Relaxed structures from a DFT study of Ti on Si's site at the C core of the 90° Shockley partial in SiC (F-43m)

They can include metastable forms and reference structures, such as a clean host or a free molecule. Learned potentials proposed many of the starting structures, and made any amorphous part.

The defect in the dipole's cell (C288Si287Ti, charge -2), relaxed in r2SCAN:
576
Lattice="15.0888 -15.1411 0.0158 16.9147 15.1411 -0.0209 0 0 12.3218" pbc="T T T"
C 8.439 -7.873 0.015
Si 15.602 -7.253 0.005
C 15.643 -5.367 0.005
C 20.926 -5.381 0.007
Si 22.699 -4.79 0.026
Si 6.601 -4.691 0.01
Si 17.429 -4.731 0.003
C 22.762 -2.904 0.035
C 27.849 -2.936 0.016
C 6.525 -2.799 0.006
C 17.542 -2.845 0
Si 2.873 -2.194 0.011
Si 14.037 -2.201 0.001
C 2.611 -0.307 0.032
C 14.3 -0.318 0.002
Si 0.805 0.321 0.004
Si 6.05 0.362 0.016
C 27.228 2.141 -0.005
C 16.282 2.211 -0.003
Si 18.081 2.844 -0.007
Si 12.829 2.889 -0.001
C 18.156 4.737 -0.001
C 23.537 4.718 0.032
C 12.869 4.757 0.005
Si 25.344 5.344 0.003
Si 14.633 5.369 0.002
Si 19.949 5.36 0.002
C 9.338 7.235 -0.002
C 14.638 7.249 0.006
C 19.967 7.26 0.001
Si 11.105 7.84 0.019
Si 16.402 7.883 0
Si 21.755 7.898 0.005
C 11.083 9.7 0.048
C 16.364 9.772 -0.003
C 21.73 9.799 -0.005
Si 12.829 10.34 0.01
Si 18.128 10.409 -0.007
C 18.029 12.299 -0.014
Si 14.468 12.901 -0.014
Si 10.919 0.49 0.138
Si 23.515 2.8 0.051
Si 24.538 -2.344 0.198
C 25.102 -0.559 0.756
Si 8.819 0.499 1.164
C 9.41 -2.734 1.448
C 26.62 -0.525 1.377
C 13.038 -12.941 1.543
Si 14.802 -12.297 1.548
C 14.73 -10.409 1.547
C 20.026 -10.368 1.53
Si 11.122 -9.804 1.549
Si 16.498 -9.77 1.547
C 11.125 -7.889 1.545
C 16.485 -7.887 1.545
C 21.772 -7.885 1.538
Si 12.925 -7.253 1.547
Si 18.255 -7.248 1.543
C 12.964 -5.356 1.546
C 18.289 -5.369 1.544
C 7.549 -5.293 1.546
Si 9.369 -4.66 1.509
Si 14.77 -4.73 1.544
Si 20.062 -4.75 1.546
C 20.15 -2.868 1.54
C 14.881 -2.841 1.546
Si 11.342 -2.154 1.524
Si 16.697 -2.204 1.538
C 22.177 -0.38 1.494
C 16.943 -0.318 1.523
Si 18.764 0.314 1.496
Si 30.167 0.307 1.514
C 3.255 2.229 1.532
C 13.651 2.216 1.54
C 18.961 2.204 1.527
C 8.449 2.314 1.465
Si 15.43 2.844 1.539
Si 20.786 2.813 1.532
Si 4.979 2.904 1.516
Si 10.203 2.939 1.524
C 15.498 4.734 1.542
C 20.845 4.719 1.541
C 26.237 4.667 1.536
C 10.22 4.789 1.538
Si 6.694 5.4 1.507
Si 11.992 5.37 1.545
Si 17.277 5.366 1.539
C 17.292 7.26 1.54
C 22.662 7.267 1.55
Si 13.751 7.862 1.549
Si 19.071 7.893 1.539
C 19.041 9.791 1.535
Si 15.463 10.389 1.538
Si 20.82 10.435 1.534
C 15.372 12.275 1.527
Si 17.108 12.929 1.525
C 16.884 14.82 1.519
Si 23.543 -7.3 1.552
Si 7.541 -7.224 1.557
C 23.542 -5.454 1.562
Si 25.297 -4.863 1.632
C 3.823 -2.808 1.555
Si 26.981 -2.36 1.577
Si 21.922 -2.27 1.558
Si 5.611 -2.142 1.568
C 5.334 -0.255 1.612
C 11.762 -0.301 1.589
Si 3.478 0.344 1.563
Si 13.509 0.323 1.559
C 24.371 2.114 1.641
Si 26.252 2.727 1.551
Si 22.646 5.348 1.569
C 11.99 7.234 1.557
C 13.717 9.738 1.553
C 25.282 -3.031 1.733
Si 23.92 0.225 1.903
C 9.096 -0.278 2.893
Si 8.604 -2.106 3.021
C 29.286 -0.344 3.02
Si 21.334 0.272 3.021
Si 27.415 0.251 2.981
Si 7.578 2.944 3.013
C 7.577 4.799 3.042
C 15.707 -12.927 3.087
Si 17.458 -12.285 3.091
C 12.043 -10.425 3.087
C 17.389 -10.403 3.086
Si 13.826 -9.782 3.086
Si 19.144 -9.759 3.08
C 8.438 -7.881 3.093
C 13.818 -7.89 3.085
C 19.127 -7.888 3.082
Si 15.601 -7.255 3.084
Si 20.89 -7.272 3.08
Si 10.234 -7.229 3.082
C 15.642 -5.369 3.084
C 20.901 -5.416 3.086
C 10.256 -5.304 3.07
Si 22.667 -4.845 3.093
Si 12.081 -4.706 3.085
Si 17.426 -4.732 3.083
Si 6.653 -4.633 3.093
C 22.677 -3.018 3.092
C 27.861 -2.925 3.119
C 12.166 -2.809 3.095
C 17.534 -2.849 3.079
C 6.644 -2.666 3.091
Si 2.866 -2.195 3.088
Si 14.028 -2.194 3.09
Si 19.321 -2.22 3.077
C 2.621 -0.305 3.087
C 14.304 -0.315 3.11
C 19.546 -0.333 3.055
Si 0.819 0.323 3.071
Si 10.874 0.343 3.091
Si 16.108 0.319 3.083
C 11.017 2.234 3.06
C 16.288 2.21 3.077
C 21.654 2.163 3.092
C 27.235 2.155 3.062
C 5.82 2.351 3.068
Si 12.796 2.846 3.076
Si 18.085 2.841 3.071
Si 29.022 2.817 3.059
C 12.849 4.729 3.084
C 18.16 4.737 3.076
C 23.541 4.69 3.123
Si 25.345 5.332 3.082
Si 9.343 5.392 3.074
Si 14.623 5.355 3.082
Si 19.954 5.363 3.08
C 9.338 7.245 3.084
C 14.632 7.238 3.086
C 19.975 7.271 3.078
Si 11.11 7.833 3.106
Si 16.398 7.878 3.081
Si 21.768 7.913 3.083
C 11.096 9.681 3.137
C 16.361 9.768 3.078
C 21.761 9.837 3.075
Si 12.832 10.341 3.102
Si 18.124 10.406 3.074
C 18.025 12.297 3.065
Si 14.47 12.908 3.063
Si 6.014 0.501 3.214
Si 23.522 2.766 3.177
Si 24.358 -2.35 3.269
C 23.832 -0.514 3.755
Si 8.109 0.507 4.248
C 22.296 -0.499 4.411
C 8.437 2.319 4.548
C 13.031 -12.941 4.622
Si 14.801 -12.3 4.627
C 14.728 -10.411 4.628
C 20.025 -10.364 4.63
Si 11.142 -9.78 4.628
Si 16.497 -9.772 4.626
C 11.135 -7.875 4.622
C 16.483 -7.889 4.625
C 21.775 -7.881 4.621
Si 18.252 -7.252 4.623
Si 23.545 -7.287 4.638
Si 7.541 -7.227 4.635
Si 12.93 -7.248 4.623
C 12.969 -5.356 4.621
C 18.283 -5.376 4.624
C 23.543 -5.432 4.646
C 7.548 -5.297 4.631
Si 20.055 -4.763 4.623
Si 9.366 -4.664 4.621
Si 14.772 -4.73 4.624
C 20.132 -2.891 4.621
C 3.806 -2.826 4.623
C 14.886 -2.846 4.623
C 9.403 -2.736 4.619
Si 21.9 -2.326 4.613
Si 26.962 -2.281 4.638
Si 16.696 -2.205 4.62
Si 5.576 -2.143 4.628
C 26.738 -0.389 4.559
C 16.94 -0.32 4.619
Si 3.417 0.336 4.646
Si 13.446 0.333 4.645
Si 18.736 0.317 4.6
Si 30.154 0.306 4.575
C 3.249 2.23 4.621
C 13.64 2.217 4.62
C 18.948 2.209 4.614
Si 15.428 2.84 4.617
Si 20.768 2.827 4.616
Si 26.331 2.808 4.633
Si 4.975 2.91 4.619
Si 10.197 2.894 4.598
C 15.496 4.731 4.621
C 20.837 4.728 4.622
C 26.273 4.712 4.618
C 10.216 4.761 4.609
Si 22.641 5.35 4.642
Si 6.696 5.399 4.593
Si 11.988 5.359 4.627
Si 17.276 5.362 4.618
C 11.99 7.224 4.641
C 17.29 7.256 4.619
C 22.661 7.268 4.626
Si 13.751 7.855 4.63
Si 19.069 7.889 4.618
C 13.722 9.729 4.634
C 19.037 9.784 4.613
Si 15.465 10.39 4.619
Si 20.814 10.428 4.612
C 15.374 12.281 4.608
Si 17.112 12.93 4.604
C 16.89 14.823 4.587
Si 25.301 -4.834 4.685
C 25.28 -2.982 4.741
Si 11.301 -2.157 4.652
C 5.161 -0.28 4.681
C 11.581 -0.272 4.694
C 24.551 2.145 4.733
Si 24.99 0.26 4.955
C 7.824 -0.282 5.96
Si 21.491 0.268 6.04
C 10.27 -5.328 6.15
Si 8.325 -2.137 6.093
C 19.627 -0.335 6.099
C 29.36 -0.343 6.129
Si 27.564 0.26 6.091
C 21.681 2.167 6.13
C 5.871 2.257 6.144
Si 7.588 2.931 6.102
C 7.577 4.788 6.128
Si 9.345 5.382 6.148
C 18.031 12.299 6.148
Si 14.472 12.903 6.146
C 15.703 -12.927 6.171
Si 17.453 -12.283 6.172
C 12.047 -10.417 6.169
C 17.389 -10.398 6.168
Si 13.829 -9.778 6.169
Si 19.143 -9.741 6.162
C 8.439 -7.878 6.175
C 13.818 -7.886 6.166
C 19.132 -7.869 6.163
Si 15.602 -7.253 6.166
Si 20.901 -7.253 6.162
Si 10.237 -7.239 6.162
C 15.641 -5.367 6.166
C 20.924 -5.381 6.167
Si 22.696 -4.786 6.184
Si 6.601 -4.691 6.17
Si 12.091 -4.715 6.162
Si 17.427 -4.732 6.164
C 22.752 -2.9 6.185
C 27.849 -2.926 6.172
C 6.525 -2.799 6.166
C 12.197 -2.827 6.161
C 17.536 -2.846 6.161
Si 2.874 -2.193 6.172
Si 14.037 -2.202 6.163
Si 19.33 -2.217 6.152
C 2.614 -0.306 6.194
C 14.3 -0.318 6.165
Si 0.809 0.322 6.167
Si 16.099 0.32 6.153
Si 6.051 0.362 6.177
C 16.282 2.21 6.158
C 27.259 2.156 6.165
C 11.073 2.338 6.153
Si 18.08 2.842 6.153
Si 23.53 2.768 6.212
Si 29.035 2.829 6.154
Si 12.829 2.888 6.161
C 18.154 4.736 6.159
C 23.542 4.695 6.18
C 12.869 4.756 6.167
Si 25.345 5.337 6.161
Si 14.634 5.368 6.164
Si 19.947 5.36 6.16
C 9.339 7.237 6.158
C 14.639 7.247 6.168
C 19.966 7.261 6.16
Si 11.106 7.842 6.18
Si 16.403 7.883 6.161
Si 21.753 7.9 6.162
C 11.084 9.704 6.208
C 16.366 9.771 6.159
C 21.729 9.8 6.154
Si 12.83 10.345 6.169
Si 18.129 10.409 6.154
Si 24.522 -2.327 6.328
Si 10.919 0.49 6.299
C 25.06 -0.503 6.756
Si 8.819 0.499 7.325
C 26.589 -0.502 7.484
C 9.41 -2.733 7.609
C 22.156 -0.37 7.634
C 8.449 2.315 7.626
C 13.044 -12.938 7.708
Si 14.806 -12.295 7.711
C 14.732 -10.408 7.709
C 20.027 -10.367 7.691
Si 11.123 -9.802 7.71
Si 16.499 -9.769 7.708
C 11.126 -7.887 7.706
C 16.486 -7.886 7.706
C 21.772 -7.883 7.699
Si 12.925 -7.252 7.709
Si 23.543 -7.297 7.711
Si 7.541 -7.222 7.715
Si 18.255 -7.247 7.704
C 12.965 -5.355 7.708
C 18.289 -5.369 7.704
C 23.54 -5.449 7.72
C 7.549 -5.291 7.706
Si 9.369 -4.66 7.669
Si 14.771 -4.729 7.706
Si 20.061 -4.749 7.706
C 20.149 -2.867 7.699
C 3.824 -2.808 7.716
C 14.882 -2.841 7.709
Si 21.919 -2.265 7.713
Si 26.968 -2.339 7.718
Si 11.343 -2.154 7.686
Si 16.697 -2.204 7.702
Si 5.611 -2.142 7.729
C 16.944 -0.319 7.689
Si 3.479 0.345 7.725
Si 13.51 0.323 7.722
Si 18.766 0.314 7.66
Si 30.169 0.31 7.674
C 3.256 2.23 7.694
C 13.652 2.215 7.702
C 18.96 2.204 7.687
Si 26.253 2.73 7.708
Si 15.431 2.844 7.701
Si 20.785 2.815 7.685
Si 4.979 2.905 7.677
Si 10.203 2.94 7.685
C 15.499 4.733 7.703
C 20.843 4.721 7.697
C 26.237 4.669 7.696
C 10.22 4.79 7.699
Si 6.694 5.401 7.668
Si 11.992 5.372 7.706
Si 17.278 5.366 7.7
Si 22.644 5.355 7.714
C 11.99 7.236 7.718
C 17.293 7.259 7.702
C 22.661 7.272 7.7
Si 13.751 7.863 7.708
Si 19.072 7.893 7.7
C 13.717 9.739 7.71
C 19.041 9.791 7.697
Si 15.464 10.39 7.699
Si 20.821 10.435 7.694
C 15.372 12.276 7.687
Si 17.108 12.929 7.686
C 16.885 14.82 7.68
Si 25.292 -4.849 7.784
C 5.334 -0.255 7.773
C 11.763 -0.301 7.751
C 24.366 2.123 7.801
C 25.268 -3.007 7.867
Si 23.907 0.245 7.981
C 9.096 -0.278 9.054
Si 27.385 0.25 9.141
C 12.041 -10.425 9.248
C 17.389 -10.403 9.247
Si 13.825 -9.782 9.247
Si 19.144 -9.759 9.242
C 13.818 -7.89 9.246
C 19.127 -7.888 9.243
Si 15.602 -7.255 9.245
Si 20.89 -7.273 9.241
Si 10.235 -7.225 9.243
C 15.644 -5.368 9.245
C 20.9 -5.417 9.246
C 10.257 -5.301 9.231
Si 12.082 -4.705 9.247
Si 17.429 -4.731 9.244
C 22.678 -3.023 9.25
C 17.541 -2.847 9.242
Si 2.866 -2.196 9.25
Si 19.33 -2.218 9.24
Si 8.605 -2.106 9.182
C 2.62 -0.305 9.249
C 19.565 -0.33 9.222
C 29.277 -0.341 9.171
Si 0.817 0.323 9.233
Si 16.111 0.319 9.247
Si 21.356 0.287 9.179
C 11.017 2.235 9.221
C 16.289 2.21 9.238
C 21.652 2.176 9.249
C 27.225 2.156 9.224
C 5.82 2.351 9.229
Si 12.796 2.847 9.237
Si 18.087 2.841 9.232
Si 29.018 2.816 9.22
Si 7.578 2.945 9.174
C 12.85 4.73 9.244
C 18.161 4.738 9.238
C 7.578 4.799 9.203
Si 25.34 5.343 9.238
Si 9.342 5.394 9.234
Si 14.623 5.356 9.243
Si 19.956 5.364 9.239
C 9.337 7.247 9.244
C 14.632 7.239 9.246
C 19.976 7.271 9.239
Si 16.399 7.879 9.241
Si 21.769 7.914 9.241
C 16.361 9.768 9.239
C 21.761 9.837 9.235
Si 18.124 10.406 9.235
C 18.025 12.296 9.226
Si 14.463 12.911 9.218
C 15.708 -12.927 9.25
Si 17.458 -12.285 9.253
C 8.439 -7.873 9.253
Si 22.665 -4.848 9.254
Si 6.654 -4.632 9.253
C 27.852 -2.922 9.261
C 12.167 -2.808 9.257
C 6.645 -2.666 9.252
Si 14.03 -2.194 9.252
C 14.306 -0.314 9.273
Si 10.874 0.344 9.252
Si 23.505 2.815 9.317
C 23.529 4.725 9.262
Si 11.107 7.838 9.264
C 11.09 9.691 9.291
Si 12.829 10.345 9.254
Si 24.369 -2.363 9.408
Si 6.015 0.501 9.376
C 23.854 -0.552 9.747
Si 8.109 0.507 10.41
C 22.371 -0.49 10.565
C 26.761 -0.441 10.719
Si 30.141 0.304 10.735
C 8.437 2.319 10.709
C 16.883 14.822 10.746
C 13.025 -12.944 10.782
Si 14.797 -12.302 10.789
C 14.726 -10.413 10.789
C 20.025 -10.364 10.791
Si 11.141 -9.776 10.788
Si 16.496 -9.773 10.787
C 11.136 -7.872 10.782
C 16.483 -7.889 10.786
C 21.774 -7.882 10.782
Si 18.253 -7.251 10.784
Si 23.544 -7.288 10.799
Si 7.542 -7.223 10.796
Si 12.931 -7.247 10.784
C 12.97 -5.355 10.782
C 18.287 -5.373 10.785
C 23.541 -5.435 10.807
C 7.549 -5.295 10.792
Si 20.06 -4.76 10.785
Si 25.298 -4.837 10.847
Si 9.366 -4.662 10.782
Si 14.774 -4.729 10.786
C 20.148 -2.884 10.783
C 3.806 -2.827 10.784
C 14.889 -2.845 10.785
C 9.404 -2.735 10.78
Si 21.925 -2.327 10.779
Si 26.968 -2.297 10.796
Si 11.301 -2.156 10.813
Si 16.7 -2.203 10.781
Si 5.576 -2.143 10.789
C 5.161 -0.28 10.842
C 16.949 -0.319 10.782
Si 3.416 0.336 10.807
Si 13.445 0.334 10.806
Si 18.749 0.319 10.764
C 3.249 2.229 10.783
C 13.641 2.218 10.781
C 18.95 2.21 10.776
C 24.481 2.287 10.845
Si 15.428 2.842 10.777
Si 20.767 2.83 10.776
Si 26.306 2.824 10.78
Si 4.975 2.91 10.78
Si 10.197 2.895 10.759
C 15.497 4.732 10.782
C 20.839 4.731 10.784
C 26.272 4.727 10.778
C 10.215 4.762 10.77
Si 6.695 5.399 10.754
Si 11.987 5.361 10.787
Si 17.278 5.363 10.779
Si 22.641 5.361 10.799
C 11.988 7.227 10.799
C 17.291 7.256 10.78
C 22.661 7.275 10.788
Si 13.75 7.857 10.788
Si 19.071 7.888 10.779
C 13.718 9.732 10.79
C 19.037 9.784 10.774
Si 15.462 10.391 10.778
Si 20.815 10.426 10.774
C 15.368 12.281 10.765
Si 17.107 12.93 10.764
C 25.276 -2.983 10.902
C 11.58 -0.272 10.854
Ti 24.871 0.299 11.181
C 7.824 -0.283 12.121
Si 21.524 0.277 12.221
C 15.701 -12.928 12.331
Si 17.451 -12.284 12.333
C 12.041 -10.423 12.329
C 17.388 -10.398 12.328
Si 13.825 -9.781 12.33
Si 19.142 -9.741 12.323
C 13.816 -7.888 12.327
C 19.132 -7.87 12.324
Si 20.901 -7.253 12.323
Si 10.238 -7.238 12.323
C 10.271 -5.327 12.311
Si 12.092 -4.715 12.323
C 12.198 -2.827 12.321
Si 19.338 -2.216 12.314
Si 8.325 -2.137 12.254
C 19.65 -0.334 12.261
C 29.353 -0.345 12.293
Si 27.538 0.233 12.259
Si 16.099 0.321 12.312
C 21.68 2.173 12.295
C 5.871 2.257 12.305
C 11.073 2.339 12.314
Si 29.019 2.82 12.31
Si 7.588 2.931 12.263
C 7.576 4.787 12.289
Si 9.344 5.381 12.309
